DFT results

Calculations on the band of the skeletal bend at C bonded to four Si (mixed with the C-Si stretch of SiH3 bonded to C; one mode per cell) at the reacting site after the step SiH4(g) → SiH3* + H* (at the two atoms of one dimer (bare Si and bare C)) on clean Si(001)-2×1 (2.4 nm² cell) with GGA-PBEsol (remark: not checked against measurements; the product may have lower forms; rough, from few k-points) yield an IIR per cell (in-plane, x + y) of 170 km/mol.

Calculations on the band of the O-H stretch of hydrogen-bonded OH bonded to Si (2 modes per cell) at the reacting site before the step Hf-O-H* + ZrCl4 → Hf-O-ZrCl3* + HCl (earlier: HfCl4 binds at O-H and loses Cl as HCl, then H2O replaces the grafted group's Cl with OH, releasing HCl (three times)) on (101) surface of α-cristobalite SiO₂ with 4.9 Q³ silanols/nm² (in-plane cell area of 1.6 nm²) with GGA-PBEsol (remark: not checked against measurements) yield a per-cell infrared absorption intensity for light polarized normal to the surface of 540 km/mol.